Computed values

When At₂I in C2 is calculated with rVV10 (remark: without LO-TO splitting), the highest zone-center phonon is 119 cm-1.
We ran DFT-LDA on W₂Mo₂Se₅Te₃ in P3m1 and found that its theoretical band gap is 0.34 eV.
We ran SevenNet-l3i5 (machine-learned potential) on SrHfAu₂ in P4/mmm and found that its bulk modulus is 84 GPa.
When CsRb₂P in Fm3̄m is calculated with DFT (PBEsol), the electron effective mass is 0.16 m_e.
When K₂HfH₆ in P6̄2m (under biaxial strain of +1.5% in the (0001) plane) is calculated with DFT (PBEsol), the volume is 12.6 Å³/atom.
We ran SevenNet-l3i5 (machine-learned potential) on MgBeCu2F8 in P-1 and found that its elastic Debye temperature is 446.7 K.
We ran DFT (PBEsol) on MgGa₄ in I4/m (remark: without LO-TO splitting) and found that its highest zone-center phonon is 219 cm-1.
When Mg₂HgZn₂Se₅ in R3m (+1% uniaxial strain parallel to [112̄0]) is calculated with DFT (PBEsol), the volume is 25.2 Å³/atom.
When Heusler FeCo₂Sn in Fm3̄m is calculated with PET-OMat-S (machine-learned potential), the bulk modulus is 155 GPa.
We ran AM05 on Mg₂In₃ in R3̄m and found that its bulk modulus is 43 GPa.
We ran HSE06 hybrid DFT on La₂AuCu in P4/mmm and found that its elastic constant C13 is 42.11 GPa, its elastic constant C33 is 84.44 GPa, its elastic constant C44 is 22.67 GPa, its Poisson's ratio (Hill average) is 0.320, its longitudinal speed of sound in a polycrystal is 3.245 km/s and its transverse speed of sound in a polycrystal is 1.669 km/s.
We ran HSE06+BSE on γ-tellurium dioxide (shear strain of +4.5% between the [010] and [001] directions) and found that its refractive index at 589 nm with excitons is 2.415. Experiment gives unstrained TeO2 (phase not stated) a refractive index of 2.26 (at 633 nm, circularly polarised light).
When NbVWSi₆ in Fmm2 is calculated with PET-MAD-S 1.6 (machine-learned potential) (remark: without LO-TO splitting), the highest zone-center phonon is 421 cm-1.
We ran rSCAN on PdCu in R-3m and found that its density of states within about 0.4 eV of the Fermi level is 1.002 states/eV per atom.
We ran r2SCAN meta-GGA on Cs₂HOCl in P2₁/m and found that its theoretical smallest direct gap is 4.370 eV.
When Sn₅GeSi₃C₃ in P31m is calculated with DFT (PBEsol), the formation energy is 0.71 eV/atom.
We ran HISS on Mg₂Rh in C2/c and found that its volume is 16.2 Å³/atom.
When SrPbCu₂P₂ in P3̄m1 (constrained to the SrPbCu₂As₂ lattice) is calculated with DFT (PBEsol), the density of states within about 0.2 eV of the Fermi level is 0.209 states/eV per atom.
We ran HSE12s on BaMgAg₂V₂O₈ in P3̄ (+0.75% uniaxial strain parallel to [11̄00]) and found that its theoretical band gap is 4.70 eV.
When Li₂AgPO₄ in I4̄2m is calculated with DFT (PBEsol) (remark: without LO-TO splitting), the highest zone-center phonon is 962 cm-1.
When LiZrPdGa in F4̄3m is calculated with RPA@r²SCAN, the formation energy is -0.67 eV/atom.
When Ti₅Al₂ in C2/m (at p = 6 GPa) is calculated with r2SCAN meta-GGA (remark: doubtful: the average over energy may be far from the value at the Fermi level itself, and can even change the other way), the density of states within about 0.2 eV of the Fermi level is 0.910 states/eV per atom.
When HfWTi2C4 in Pmmm is calculated with PET-OMat-S (machine-learned potential), the lowest optical phonon at the zone centre (negative if imaginary) is 107.6 cm⁻¹.
We ran SevenNet-l3i5 (machine-learned potential) on MoTi3C2Si2 in Pmm2 and found that its bulk modulus is 150 GPa.